DFT results

AM05 gives RhPt₅ [P4/mmm, #123] (biaxially strained by +4.5% in the (001) plane) a density of states N(E) averaged over approximately EF ± 0.2 eV of 1.863 states/eV per atom. rev-vdW-DF2 gives Hf₂VSe₄Te₂ [C2/m, #12] (at 1.5 GPa) a density of states N(E) averaged over approximately EF ± 0.2 eV of 0.539 states/eV per atom, a spin polarisation near the Fermi level of 65.46 % and a largest local magnetic moment (spin contribution) of 1.394 Bohr magnetons. r2SCAN meta-GGA gives Mg₆CuGa [Amm2, #38] (applied [100]–[010] shear of +0.75%) (remark: doubtful: the k-mesh, or the interpolation on it, may be too coarse) a density of states N(E) averaged over approximately EF ± 0.2 eV of 0.265 states/eV per atom. vdW-DF gives LaNiRhSn₂ [P4/nmm, #129] a density of states N(E) averaged over approximately EF ± 0.2 eV of 0.551 states/eV per atom. r²SCAN+rVV10 predicts that ordered In₀.₆Ga₀.₄As₀.₂Sb₀.₈ [R3m, #160] (biaxially strained by +1% in the (0001) plane) has a density of states N(E) averaged over approximately EF ± 0.2 eV of 0.030 states/eV per atom, a strain energy per atom of 1.986 meV atom⁻¹ and a mean in-plane stress σ∥ (positive = tensile) of 1.037 GPa. AM05 predicts that CrRh₅ [P4/mmm, #123] (+2.4% [100] uniaxial strain) has a density of states N(E) averaged over approximately EF ± 0.2 eV of 1.198 states/eV per atom. SG4 predicts that SrIr₂P₂ [I4/mmm, #139] (+3% [110] uniaxial strain) has a density of states N(E) averaged over approximately EF ± 0.2 eV of 0.400 states/eV per atom, a strain energy per atom of 13.28 meV atom⁻¹ and a σ_uniaxial (tensile > 0) of 7.485 GPa. GGA-PBEsol predicts that ordered NaSi₀.₇₅Ge₀.₂₅ [Pmm2, #25] (biaxially strained by +0.5% in the (010) plane) has a density of states N(E) averaged over approximately EF ± 0.2 eV of 0.268 states/eV per atom, a strain energy per atom of 0.336 meV atom⁻¹ and a mean in-plane stress σ∥ (positive = tensile) of 0.410 GPa.